Al2Sc [Fd-3m, #227], freestanding 1.19-nm-diameter nanowire oriented along the [110] direction, 33-atom Al22Sc11 repeat unit
functional: r²SCAN
remark: not checked against measurements; magnetic here, unlike the bulk, perhaps spuriously
E − E_bulk per atom at 0 K: 0.593 eV/atom
excess energy per unit nominal surface area at 0 K: 1.57 J m⁻²